Computed values

HISS run on interstitial H2O (molecular or as 2 OH) in amorphous InGaZnO4 quenched at 3 K/ps, at a site beside a void where it rests at charge 0 as two hydroxyls, with O bonded to In at 2.20 Å, In at 2.29 Å, In at 2.44 Å, and O bonded to Ga at 1.91 Å, Zn at 1.98 Å (remark: a learned potential made the glass; not checked against measurements, and a related check on crystals missed; one site in one model) finished: energy change on splitting the molecule into two hydroxyl groups = -0.63 eV